crystal & space group & system & method & remark & result & measured \\
\hline
Ga$_{4}$NP$_{3}$(11$\bar{2}$0) surface & #156 & 9.2 Å thick film & WC & doubtful: it includes the strain energy of another functional's geometry & surface energy 0.56 J/m2 & - \\
ilmenite-type ZnTiO3 & R-3 & Ge substituting for Ti, 1 in 8 & HSE & - & theoretical widest gap near the Fermi level 4.863 eV; theoretical gap between filled and empty levels 4.863 eV & undoped ZnTiO3 (R-3): band gap = 3.06 eV \\
MnFeAl & #107 & - & HSE & - & net magnetic moment 1.95 μB/atom & - \\
SnPt$_{2}$O$_{6}$ & - & V$_{\mathrm{O}}^{0}$ (next to 3 Pt) in a sheet, 27-atom host supercell & sX-LDA & doubtful: the run may have ended in a false, metastable or unconverged electronic or spin state & ionization energy 8.62 eV & - \\
RhCo$_{3}$Ni$_{2}$(11$\bar{2}$0) surface & #156 & 5.1 Å thick film & r²SCAN & - & net magnetic moment 1.41 μB/atom & - \\
Cs$_{2}$HgF$_{4}$(001) surface & #139 & 14.2 Å thick film & GGA-PBEsol & - & theoretical smallest direct gap 3.424 eV & - \\
KInP & #12 & Li$_{\mathrm{i}}^{0}$, 36-atom host supercell & r²SCAN & - & largest shift of a host atom 0.274 Å & - \\
La2PdZn & P21/m & (010) surface, 9.2 Å film & HSE & - & theoretical band gap 0.00 eV & - \\
NiCu(001) surface & #12 & 11.5 Å thick film & GGA-PBEsol & - & surface energy 2.40 J/m2 & - \\
ZrPdSi & P31m & Al substituting for Si (next to 6 Pd and 3 Zr), 1 in 9 & r²SCAN & - & lattice constant a 6.643 Å; lattice constant c 3.902 Å; mean distance from the doped site to its 9 nearest neighbours 2.665 Å; change in volume per atom 0.557 % & - \\
SrCuAsF & #129 & - & r²SCAN & - & density of states within about 0.2 eV of the Fermi level 0.363 states/eV per atom & - \\
La$_{2}$Y$_{2}$Sc$_{2}$O$_{9}$ & #8 & Y$_{\mathrm{La}}^{0}$ (site 1 of 2), 30-atom host supercell & HSE & - & theoretical widest gap near the Fermi level 5.362 eV; theoretical gap between filled and empty levels 5.362 eV & - \\
TiMoAg3Al3 & Pmmm & - & GGA-PBEsol & - & lattice constant a 4.030 Å; lattice constant b 4.113 Å; lattice constant c 7.661 Å; density 7.171 g/cm³; mean distance to the nearest neighbour 2.734 Å; mean distance from Mo to its 12 nearest neighbours 2.803 Å & - \\
GaBPSb & #156 & Sb$_{\mathrm{B}}^{0}$, 36-atom supercell, referenced to the pure elements & MACE-MPA-0 (machine-learned potential) & - & formation energy 0.39 eV & - \\
YPt$_{2}$Ge(110) surface & #62 & 7.6 Å thick film & GGA-PBEsol & - & surface energy 1.39 J/m2 & - \\
Mn$_{6}$FeGaN$_{2}$ & #225 & P$_{\mathrm{N}}$, substituted fraction x = 1/8 & GGA-PBEsol & doubtful & substitution energy 3.21 eV & - \\
As1 Br6 K1 Li2 (11-20) & R-3 & film thickness 6.7 Å & r²SCAN & doubtful: it includes the strain energy of another functional's geometry & surface energy 0.12 J/m2 & - \\
Sc$_{6}$SiSe$_{3}$S$_{2}$ & #12 & Bi$_{\mathrm{Sc}}$ (site 2 of 2), substituted fraction x = 1/18 & r²SCAN & doubtful: the result may have an error that comes from the set-up or the analysis & mean distance from the doped site to its 6 nearest neighbours 2.954 Å & - \\
AlBAs$_{2}$(11$\bar{2}$0) surface & #160 & 7.3 Å thick film & r²SCAN & - & ionization energy 5.38 eV & - \\
AgCu2AsS4 & I-42m & neutral H interstitial, 40-atom cell, from the pure elements & GGA-PBEsol & - & formation energy 0.70 eV & - \\
LaBiAl$_{2}$O$_{6}$ & #146 & Ti$_{\mathrm{Bi}}$, substituted fraction x = 1/4 & r²SCAN & - & lattice constant a 5.341 Å; lattice constant c 13.15 Å; change in volume per atom -1.164 % & - \\
Ni2NdGe2 & I4/mmm, tetragonal & - & PBEsol+SOC & - & net magnetic moment 0.70 μB/atom & - \\
Y$_{10}$Sn$_{3}$As$_{3}$ & #189 & Sn$_{\mathrm{As}}^{0}$, 32-atom host supercell & HSE & - & density of states within about 0.4 eV of the Fermi level 0.527 states/eV per atom & - \\
Pd$_{6}$Ag$_{5}$Sn & #10 & Pd$_{\mathrm{Ag}}^{0}$ (next to 2 Ag, 8 Pd and 2 Sn), 24-atom host supercell & HISS & - & density of states within about 0.4 eV of the Fermi level 0.205 states/eV per atom & - \\
PuOsB$_{4}$ & #65 & - & CHGNet 0.3.0 (machine-learned potential) & not the ground state & volume 10.3 Å³/atom & - \\
CaPS$_{3}$ & #148 & nanosheet, 1-layer & rVV10 & - & theoretical smallest direct gap 2.795 eV & - \\
NbW$_{3}$S$_{7}$Se & #156 & Bi$_{\mathrm{Se}}$, substituted fraction x = 1/4 & r2SCAN+rVV10 & doubtful: it includes the strain energy of another functional's geometry & substitution energy 1.00 eV & - \\
Nb$_{2}$CuAl$_{3}$ & #194 & - & r²SCAN & - & volume 15.1 Å³/atom & - \\
Sr$_{3}$LaTaAl$_{3}$O$_{12}$ & #38 & V$_{\mathrm{Al}}^{0}$ (site 2 of 2), 40-atom supercell, referenced to the pure elements & HSE & doubtful: it includes the strain energy of another functional's geometry & formation energy 15.68 eV & - \\
Ir5Rh & Amm2 & (110) surface, 5.8 Å film & GAM & doubtful: it includes the strain energy of another functional's geometry & surface energy 2.59 J/m2 & - \\
Zn$_{8}$AgSe$_{9}$ & #1 & small pair separation & DFT-LDA & doubtful: it includes the strain energy of another functional's geometry & interaction energy of the pair (negative for attraction) -0.194 eV & - \\
La$_{6}$Ag$_{3}$Au & #38 & - & MACE-MPA-0 (machine-learned potential) & - & transverse speed of sound in a polycrystal 1.486 km/s; elastic Debye temperature 160.2 K & - \\